DFT results

DFT-LDA gives a (001) slab of MnP-type nickel monosilicide (Pnma, no. 62) (13.7 Å film) a mean distance to the nearest neighbour of 2.243 Å, a distance between the film's outermost nuclei of 12.25 Å and a shortest distance between two atoms of 2.214 Å.

GGA-PBEsol gives Ni substituting for Cu in CuInSTe (R3m) (1 in 7) a substitution energy of 0.01 eV.

r²SCAN gives an atomically thin sheet of H4CdZnO4 (P2/m, no. 10) (1 layer) an electron affinity of 1.46 eV.

GGA-PBE predicts that a film, in (111) orientation, of NiAs2 (nickel diarsenide) (about 10 Å thick) has a work function of 4.75 eV.

GGA-PBE gives Zn3Cd2S3Se2 (Cm) a mean electron effective mass of 0.11 m_e.

GGA-PBE gives Ga4P3As (Amm2, no. 38) a formation energy of -0.39 eV/atom.

DFT-LDA gives the point defect N_O in SnO (tin monoxide) (Pmn21, no. 31) (1 in 16) a calculated widest gap near the Fermi level of 1.098 eV and a calculated gap between filled and empty levels of 0.000 eV. As measured, undoped SnO (P4/nmm) has a band gap of 0.7 eV (indirect, approximate).

DFT-LDA gives a film, in (100) orientation, of RuNi (about 8 Å thick ({111} on the underlying cubic axes)) a density of states within about 0.2 eV of the Fermi level of 1.427 states/eV per atom.